Calculated properties

At the r²SCAN+D3(BJ)-ATM level, O_i^{×} in ordered Ba0.75Ca0.25Te (Cmmm) (32-atom cell, μi = μi(pure element)) (remark: doubtful: it includes the strain energy of another functional's geometry) shows a formation enthalpy of -1.39 eV.

At the SOGGA11 level, V_O^{×} in Ba2TlNbO6 (R-3) (30-atom cell, μi = μi(pure element)) (remark: doubtful: it includes the strain energy of another functional's geometry) shows a formation enthalpy of 1.67 eV.

According to DFT-r2SCAN, a neutral Ag vacancy (12-fold site) in MgAg5Zn (P4/mmm) (28-atom cell, from the pure elements) has a formation enthalpy of 0.81 eV.

According to DFT-r2SCAN, Al_Sn^{×} in Pt9AlSn2 (P4/mmm) (24-atom cell, μi = μi(pure element)) has a formation enthalpy of -1.15 eV.

According to SevenNet-l3i5 (machine-learned potential), Cu_Sn^{×} in CuInSn (P4/nmm) (24-atom cell, μi = μi(pure element)) has a formation enthalpy of 0.53 eV.

According to DFT-PBEsol, a neutral Ba vacancy in Ba2SrAg6 (P-31m) (27-atom cell, from the pure elements) has a formation enthalpy of 2.74 eV.

At the DFT-HSE06 level, Mn_Fe^{×} in Mn2FeTaO6 (R3) (40-atom cell, μi = μi(pure element)) (remark: doubtful: it includes the strain energy of another functional's geometry) shows a formation enthalpy of 0.14 eV.

According to DFT-r2SCAN, V_Hf^{×} (site 2 of 2) in Pb3Hf2SnO9 (P3m1) (30-atom cell, μi = μi(pure element)) has a formation enthalpy of 16.78 eV.

At the r²SCAN+D3(BJ) level, V_S^{×} (site 2 of 6) in TaWS3Se (Pm) (24-atom cell, μi = μi(pure element)) shows a formation enthalpy of 3.23 eV.

At the DFT-PBEsol level, V_S^{×} in Sc3Sb2S (P-3m1) (24-atom cell, μi = μi(pure element)) shows a formation enthalpy of 4.64 eV.

According to DFT-PBEsol, N_i^{×} in Hf2MoGa5 (I4/mmm) (32-atom cell, μi = μi(pure element)) has a formation enthalpy of 0.09 eV.

According to DFT-HSE06, a neutral Ti-on-As antisite (next to 3 Ti and 3 Zr) in Zr3TiSb2As2 (P3m1) (32-atom cell, from the pure elements) (remark: doubtful: it includes the strain energy of another functional's geometry) has a formation enthalpy of 4.58 eV.